According to r2SCAN on HSE06 geometries, Rh in an interstitial position in hexagonal GaN (charge 0, spin 1/2, about C1 symmetry, nucleus: Ga with 4 N at 1.85 to 1.95 Å, 3.52 Å from the atom with the most spin) has a CQ(⁶⁹Ga) of -16.0 MHz and a spin density integrated over the atom's Voronoi cell of 0.012 electrons. According to PBEsol on HSE06 geometries, Ga-site Mo in beta-Ga2O3 (C2/m, monoclinic) (charge +2, spin 1/2, on the Ga site with 6 O at a mean 2.00 Å, about Cs symmetry, nucleus: Ga with 6 O at 1.91 to 2.11 Å, 3.14 Å from the atom with the most spin, mean of 2 alike) has a CQ(⁶⁹Ga) of 15.1 MHz and a spin density integrated over the atom's Voronoi cell of 0.016 electrons.